Calculated properties

We ran PET-OMat-S (machine-learned potential) on a neutral Sn self-interstitial (Sn<sub>i</sub>) in Sc<sub>6</sub>Sn<sub>2</sub>N [Fm-3m] (36-atom cell, from the pure elements) and found that its formation energy is 2.61 eV.
When neutral antisite Te on the Sc sublattice (Te<sub>Sc</sub>) (site 2 of 3) in Sc<sub>5</sub>SbTe<sub>5</sub> [P-1] (33-atom cell, from the pure elements) is calculated with LDA (remark: doubtful: it includes the strain energy of another functional's geometry), the formation energy is 3.13 eV.
When a neutral Cu vacancy (V<sub>Cu</sub>) (next to 5 Al, 2 Cu and 3 Pt) in Pt<sub>2</sub>Cu<sub>3</sub>Al<sub>4</sub> [P2/m] (36-atom cell, from the pure elements) is calculated with r²SCAN+SOC (remark: doubtful: it includes the strain energy of another functional's geometry), the formation energy is 0.44 eV.
When a neutral Cu vacancy (V<sub>Cu</sub>) (4-fold site) in Sr<sub>2</sub>AgCu<sub>3</sub>P<sub>4</sub> [P-4m2] (30-atom cell, from the pure elements) is calculated with PBEsol, the formation energy is 0.72 eV.
We ran PET-OMat-S (machine-learned potential) on a neutral Zn vacancy (V<sub>Zn</sub>) (site 1 of 3) in MgAu<sub>6</sub>Zn<sub>5</sub> [C2/m] (24-atom cell, from the pure elements) and found that its formation energy is 0.55 eV.
We ran HSE06 on a neutral N vacancy (V<sub>N</sub>) in Ti<sub>4</sub>N [Pm-3m] (35-atom cell, N-rich) (remark: doubtful: it includes the strain energy of another functional's geometry) and found that its formation energy is 4.39 eV.
When a neutral He interstitial in GeSi15 [Amm2] (32-atom cell, Si-rich) is calculated with SevenNet-0 (machine-learned potential), the formation energy is 0.34 eV.
We ran r2SCAN on a neutral Al vacancy (V<sub>Al</sub>) (next to 9 Al and 3 Cu) in CoCu<sub>2</sub>Al<sub>3</sub> [P3m1] (54-atom cell, from the pure elements) and found that its formation energy is 1.03 eV.